Calculated properties

Within r2SCAN, AuZn2 (Cmcm, orthorhombic) is found to have a density of states at the Fermi energy including spin-orbit interaction of 0.25 per eV per atom.
Within r2SCAN, Ba2Pd3Ga4Sn (P-4m2, tetragonal) is found to have a density of states at the Fermi energy including spin-orbit interaction of 0.55 per eV per atom.
Hf8C2O (C2/m, monoclinic) was studied in r2SCAN, where its density of states at the Fermi energy including spin-orbit interaction equals 0.37 per eV per atom and its E_coh with spin-orbit coupling equals 6.90 eV atom⁻¹.
Within r2SCAN, YPd3Pt2 (R-3m, rhombohedral) is found to have a density of states at the Fermi energy including spin-orbit interaction of 0.57 per eV per atom.